Simulation summary

Compound	Case	Method	Remark	Shortest bond from the adsorbed P to the surface's Ga [Å]
clean GaP(001)-2×4 with mixed dimers	reaction P2(g) → P2* (adsorption of a growth species), lateral cell size 2.36 nm²	r2SCAN+rVV10	a bond of the slab itself opens	2.28